Computed values

compound  space group  system  experiment  theory  result
ScAlNAs  No. 156  -  -  PBEsol  density 3.756 g/cm³; average nearest-neighbor distance ⟨dNN⟩ 2.077 Å; a-axis length 3.756 Å; c 5.822 Å; ⟨d⟩ from the Sc site to its 3 NNs 2.184 Å
MgPbS2  No. 123  -  -  PBEsol  density 5.523 g/cm³; average nearest-neighbor distance ⟨dNN⟩ 2.807 Å; average nearest-neighbor distance around Pb (CN = 6) 2.811 Å; average nearest-neighbor distance around Mg (CN = 6) 2.811 Å
Rb2NaRhF6  Fm-3m  -  density 4.42 g/cm³ (elpasolite, powder), a = 8.492 Å (elpasolite, powder)  r2SCAN  density 4.507 g/cm³; average nearest-neighbor distance ⟨dNN⟩ 2.217 Å; a-axis length 8.460 Å; ⟨d⟩ from the Rb site to its 12 NNs 2.994 Å
zincblende cadmium sulfide  -  biaxial ε∥ = -1.2%, (001) plane  unstrained CdS (cubic, F-43m): density 4.82 g/cm³  PBEsol  density 4.864 g/cm³; average nearest-neighbor distance ⟨dNN⟩ 2.521 Å; d_min(S–first shell) 2.521 Å; maximum first-shell bond length around sulfur 2.521 Å; out-of-plane strain normal to (001) 1.750 %